Crystal; Space group; Case; Theory; Result
Sr2Ag3ZnAl4; No. 21; Li atom occupying an Ag lattice site (4-fold site), 1 out of 9; DFT (LDA); density of states within about 0.4 eV of the Fermi energy 0.472 states/eV per atom
Ta2NbRh2Co7; No. 99; -; r2SCAN+rVV10; density of states within about 0.4 eV of the Fermi energy 0.780 states/eV per atom
Mg5Pd2Cu; Pbam; -; HISS; density of states within about 0.4 eV of the Fermi energy 0.271 states/eV per atom
Nb7V; No. 139; -; HSEsol; density of states within about 0.4 eV of the Fermi energy 1.230 states/eV per atom
MgHf5Ir6; No. 71; -; rev-vdW-DF2; density of states within about 0.4 eV of the Fermi energy 0.588 states/eV per atom
V5S4; No. 87; Cl atom occupying a S lattice site, 1 out of 12; hybrid DFT (HSE06); density of states within about 0.4 eV of the Fermi energy 0.422 states/eV per atom
Ta2Sn3Se10; No. 164; neutral Li interstitial, 45-atom simulation cell; r2SCAN+D3(BJ)-ATM; density of states within about 0.4 eV of the Fermi energy 0.341 states/eV per atom
Ti3Au4; No. 139; neutral missing Au atom (14-fold site), 35-atom simulation cell; DFT (PBEsol); "density of states within about 0.4 eV of the Fermi energy 0.679 states/eV per atom; degree of spin polarisation around EF 7.67 %; total spin moment per cell 1.723 μB; largest atomic spin magnetic moment 0.320 μB"
Ti6SnPb; No. 38; -; r2SCAN+rVV10; "density of states within about 0.4 eV of the Fermi energy 1.055 states/eV per atom; enthalpy of mixing ΔH_mix from the Cmcm end members Ti3Sn and Ti3Pb 1.530 meV atom⁻¹"
Sr3Ti2AlO9; No. 164; Nb atom occupying a Ti lattice site, 1 out of 6; hybrid DFT (HSE06); density of states within about 0.4 eV of the Fermi energy 0.264 states/eV per atom
La5Si3O; No. 69; neutral missing La atom (17-fold site), 36-atom simulation cell; r2SCAN+SOC; density of states within about 0.4 eV of the Fermi energy 0.613 states/eV per atom
Mo3B2; No. 127; Ge atom occupying a Mo lattice site (6-fold site), with 16.7% germanium; hybrid DFT (HSE06); density of states within about 0.4 eV of the Fermi energy 0.363 states/eV per atom